DFT results

1. Ag at the Σ5 (310)[001] symmetric tilt grain boundary in fcc Rh, substituting for Rh, 1.09 solute atoms per nm²: LAK + Landauer transport (remark: the same calculation in r2SCAN missed its lab check on pure metals' clean boundaries; may not be converged) change in specific resistance relative to the clean grain boundary -0.001 fΩ m², areal resistance 0.501 fΩ m², mean reflection coefficient for electrons 54.4 %, Landauer conductance divided by cross-sectional area 1.085 ×10¹⁵ S/m²
2. Ni-site S in the Σ5 (310)/[001] symmetric tilt GB of NiAl with the CsCl structure, segregant areal density 3.86 nm^-2: LAK + Landauer transport (remark: the same calculation in r2SCAN missed its lab check on pure metals' clean boundaries; may not be converged) change in specific resistance relative to the clean grain boundary 0.778 fΩ m², areal resistance 1.37 fΩ m², mean reflection coefficient for electrons 57.8 %, Landauer conductance divided by cross-sectional area 0.4210 ×10¹⁵ S/m²
3. Al at the [11̄0]-tilt Σ3 (111) symmetric grain boundary in bcc Mo, taking the place of molybdenum atoms, 5.82 solute atoms per square nanometre: LAK + Landauer transport (remark: the same calculation in r2SCAN missed its lab check on pure metals' clean boundaries; may not be converged) change in specific resistance relative to the clean grain boundary 0.664 fΩ m², areal resistance 1.47 fΩ m², mean reflection coefficient for electrons 63.1 %, Landauer conductance divided by cross-sectional area 0.4290 ×10¹⁵ S/m²
4. N at the Σ9 (221)[11̄0] symmetric tilt boundary in face-centred cubic Ir, interstitial, 4.51 solute atoms/nm²: PBEsol + Landauer transport (remark: the same calculation in r2SCAN missed its lab check on pure metals' clean boundaries; may not be converged) change in specific resistance relative to the clean grain boundary 0.1 fΩ m², areal resistance 0.710 fΩ m², mean reflection coefficient for electrons 58.4 %, Landauer conductance divided by cross-sectional area 0.8220 ×10¹⁵ S/m²
5. Al-site Cu in the Σ5 (310)/[001] symmetric tilt GB of RuAl with the CsCl structure, segregant areal density 3.55 nm^-2: PBEsol + Landauer transport (remark: the same calculation in r2SCAN missed its lab check on pure metals' clean boundaries; may not be converged) change in specific resistance relative to the clean grain boundary 0.17 fΩ m², areal resistance 2.42 fΩ m², mean reflection coefficient for electrons 76.0 %, Landauer conductance divided by cross-sectional area 0.3145 ×10¹⁵ S/m²
6. C in the core of the Σ13 (431)[1̄11] STGB in FCC Cu, interstitial, 3.07 solute atoms/nm²: r2SCAN + Landauer transport (remark: this method missed its lab check on pure metals' clean boundaries; the solute changed the boundary's structure; may not be converged) change in specific resistance relative to the clean grain boundary 0.39 fΩ m², areal resistance 0.532 fΩ m², mean reflection coefficient for electrons 38.1 %, Landauer conductance divided by cross-sectional area 0.7158 ×10¹⁵ S/m²
7. H at the (101̄1)[12̄10] symmetric tilt grain boundary in hcp Ru, interstitial, 2.53 solute atoms/nm²: LAK + Landauer transport (remark: the same calculation in r2SCAN missed its lab check on pure metals' clean boundaries) change in specific resistance relative to the clean grain boundary 0.019 fΩ m², areal resistance 0.306 fΩ m², mean reflection coefficient for electrons 33.3 %, Landauer conductance divided by cross-sectional area 1.087 ×10¹⁵ S/m²
8. asymmetric (5̄ 3̄ 4)/(3̄ 2 1) grain boundary (misorientation 31°) in θ-CuAl₂ decorated with C interstitials, MLFF-screened site, rank 50 out of 95 counting from the most stable, areal solute concentration 0.91 atoms/nm²: PBEsol + Landauer transport (remark: the same calculation in r2SCAN missed its lab check on pure metals' clean boundaries) change in specific resistance relative to the clean grain boundary 0.115 fΩ m², areal resistance 1.05 fΩ m², ⟨R⟩ for electrons impinging from the (5̄ 3̄ 4) grain 51.4 %, ⟨R⟩ for electrons impinging from the (3̄ 2 1) grain 49.8 %, Landauer conductance divided by cross-sectional area 0.4836 ×10¹⁵ S/m²
9. MnP-type NiSi (011) twin boundary with S in place of Si, segregant areal density 1.51 nm^-2: PBEsol + Landauer transport (remark: the same calculation in r2SCAN missed its lab check on pure metals' clean boundaries; may not be converged) change in specific resistance relative to the clean grain boundary -0.040 fΩ m², areal resistance 1.74 fΩ m², mean reflection coefficient for electrons 49.8 %, Landauer conductance divided by cross-sectional area 0.2861 ×10¹⁵ S/m²
10. C54 TiSi₂ (011) twin boundary with Mg substituting for Ti, areal solute density 0.88 atoms/nm², lattice parameters ordered a < b < c: PBEsol + Landauer transport (remark: the same calculation in r2SCAN missed its lab check on pure metals' clean boundaries; may not be converged) change in specific resistance relative to the clean grain boundary 0.347 fΩ m², areal resistance 1.13 fΩ m², mean reflection coefficient for electrons 40.9 %, Landauer conductance divided by cross-sectional area 0.3615 ×10¹⁵ S/m²
11. P substituting for Sc at the Σ5 (310)[001] symmetric tilt grain boundary in L12 Al3Sc, 1.89 solute atoms per nm²: PBEsol + Landauer transport (remark: the same calculation in r2SCAN missed its lab check on pure metals' clean boundaries; may not be converged) change in specific resistance relative to the clean grain boundary 0.41 fΩ m², areal resistance 2.17 fΩ m², mean reflection coefficient for electrons 55.8 %, Landauer conductance divided by cross-sectional area 0.2568 ×10¹⁵ S/m²
12. Mg substituting for Co at the Σ11 (113)[1-10] symmetric tilt grain boundary in fluorite CoSi2, 1.07 solute atoms per nm²: r2SCAN + Landauer transport (remark: this method missed its lab check on pure metals' clean boundaries; may not be converged) change in specific resistance relative to the clean grain boundary -0.050 fΩ m², areal resistance 1.94 fΩ m², mean reflection coefficient for electrons 60.8 %, Landauer conductance divided by cross-sectional area 0.3140 ×10¹⁵ S/m²